r2SCAN+rVV10 run on Ge(110) surface with each topmost Ge atom bonded to one H atom, etch step (*Ge)(*GeH)GeCl2 + HCl(g) → (*Ge)GeCl3 + *GeH2 (HCl breaking the Ge-Ge chain bond; once the site has reacted with 1 HCl), 1.36 nm² supercell (remark: other bonds change too; the saddle covers only a later part of the step) finished: Ge-Cl distance at the transition state (a bond that the reaction forms) = 2.60 Å, Ge-H distance at the transition state (a bond that the reaction forms) = 1.97 Å, chlorine–hydrogen separation in the transition state for the bond that breaks = 1.42 Å, TS bond distance of the Ge–Ge bond cleaved in the reaction = 4.44 Å